- orthorhombic CuAg14In (No. 38): r²SCAN quadrupole coupling size (In) 24.1 MHz, highest NQR line (In) 3.92 MHz
- tetragonal VW5Al2 (No. 115): r²SCAN quadrupole coupling size (Al) 1.83 MHz, highest NQR line (Al) 0.495 MHz
- tetragonal CsAg2AsO4 (No. 121): r²SCAN quadrupole coupling size (O) 7.32 MHz, highest NQR line (O) 2.06 MHz
- EuMn2Sb2 (P-3m1): r2SCAN+rVV10 quadrupole coupling size (Mn) 10.7 MHz, highest NQR line (Mn) 3.20 MHz, field gradient Vzz (Sb) -1.76 ×10²¹ V/m², field gradient's asymmetry (Sb) 0.00, quadrupole coupling size (Sb) 23.1 MHz, highest NQR line (Sb) 6.93 MHz